Computed values

formula	space group	case	theory	remark	result
m-HfO₂	-	Hg substitutional on Hf, μ_tot(q = +1) = 1 μB, μ_tot(q = 0) = 0 μB	r2SCAN	such values missed their lab check	lattice relaxation energy in charge state +1, starting from the relaxed structure of charge state 0 0.69 eV; Huang–Rhys factor in charge state +1, starting from the geometry of charge state 0 37; effective mode energy in charge state +1, one-dimensional +1/0 configuration coordinate 12 meV; lattice relaxation energy in charge state 0, starting from the relaxed structure of charge state +1 1.08 eV; Huang–Rhys factor in charge state 0, starting from the geometry of charge state +1 59; effective mode energy in charge state 0, one-dimensional +1/0 configuration coordinate 14 meV
beta-Si₃N₄	-	N antisite on the Si site, μ_tot(q = -1) = 0 μB, μ_tot(q = -2) = 1 μB	HSE06	such values missed their lab check	lattice relaxation energy in charge state -1, starting from the relaxed structure of charge state -2 1.12 eV; Huang–Rhys factor in charge state -1, starting from the geometry of charge state -2 14; effective mode energy in charge state -1, one-dimensional -1/-2 configuration coordinate 74 meV; lattice relaxation energy in charge state -2, starting from the relaxed structure of charge state -1 1.05 eV; Huang–Rhys factor in charge state -2, starting from the geometry of charge state -1 13; effective mode energy in charge state -2, one-dimensional -1/-2 configuration coordinate 74 meV
alpha-quartz SiO2	P3221	Mg on Si's site, net spin 0 μB at charge 0 and 1 μB at charge -1	HSE06	it has rearranged away from the named sites; a lower electronic state was found; such values missed their lab check	lattice relaxation energy in charge state 0, starting from the relaxed structure of charge state -1 2.18 eV; lattice relaxation energy in charge state -1, starting from the relaxed structure of charge state 0 5.64 eV